Simulation summary

## InSb-I, Hg atom occupying an In lattice site, 1 in 16
MACE-MPA-0 (machine-learned potential) results
substitution energy: 0.4 eV

## D03 Fe$_3$Ge, Cu atom occupying a Fe lattice site (next to 8 Fe), 1 in 24
SevenNet-0 (machine-learned potential) results
substitution energy: 0.8 eV

## trigonal intermetallic Pt$_4$Cu$_2$Al$_9$ (space group P3m1), Hg atom occupying an Al lattice site (site 6 of 9), 1 in 27
r2SCAN+SOC results
remark: doubtful: it includes the strain energy of another functional's geometry
substitution energy: 1.1 eV

## hexagonal Ti$_4$ZnGeC$_2$ (space group P$\bar{6}$m2), F atom occupying a C lattice site, 1 in 8
optPBE-vdW results
remark: doubtful: it includes the strain energy of another functional's geometry
substitution energy: -1.2 eV

## cubic intermetallic Pt$_7$In (space group Fm$\bar{3}$m), Sn atom occupying an In lattice site, 1 in 4
optPBE-vdW results
remark: doubtful
substitution energy: 0.1 eV

## rhombohedral intermetallic Ta$_3$W$_3$Mo (space group R3m), Cr atom occupying a Mo lattice site, 1 in 4
DFT-r2SCAN results
substitution energy: 0.9 eV

## tetragonal nickel indium telluride Ni$_5$InTe (space group P4/mmm), Se atom occupying a Te lattice site, 1 in 4
r2SCAN+SOC results
substitution energy: -0.2 eV

## monoclinic In$_3$NPAs (space group Cm), S atom occupying a P lattice site (site 1 of 2), 1 in 6
MACE-MPA-0 (machine-learned potential) results
substitution energy: -0.5 eV

## cubic BaSnO3 (space group Pm-3m), Hf substituting for Sn, 1 in 8
DFT-r2SCAN results
remark: doubtful
substitution energy: -6.2 eV

## cubic intermetallic LaCu$_4$In (space group F$\bar{4}$3m), Sr atom occupying a La lattice site, 1 in 4
r2SCAN+D3(BJ)-ATM results
substitution energy: 0.9 eV

## L12 Pt$_3$Sn (space group Pm$\bar{3}$m), Pd atom occupying a Sn lattice site, 1 in 8
vdW-DF3-opt2 results
substitution energy: 1.7 eV

## orthorhombic Nb$_5$B$_2$P (space group Fmmm), C atom occupying a P lattice site, 1 in 4
PET-OMat-S (machine-learned potential) results
substitution energy: 3.1 eV

## hexagonal intermetallic MgAgZn (space group P$\bar{6}$m2), Li atom occupying a Zn lattice site, 1 in 12
DFT-PBEsol results
substitution energy: -0.1 eV

## orthorhombic intermetallic La$_4$RuCu$_3$ (space group Pmm2), Au atom occupying a Cu lattice site (next to 7 La and 2 Ru), 1 in 12
DFT-PBEsol results
substitution energy: -1.2 eV

## trigonal intermetallic Ta$_5$Mo$_4$ (space group P$\bar{3}$m1), Hf atom occupying a Ta lattice site (site 3 of 3), 1 in 20
DFT-PBEsol results
substitution energy: 0.5 eV

## CaSnF6 (space group Fm-3m), In substituting for Sn, 1 in 4
DFT-r2SCAN results
remark: doubtful
substitution energy: 4.1 eV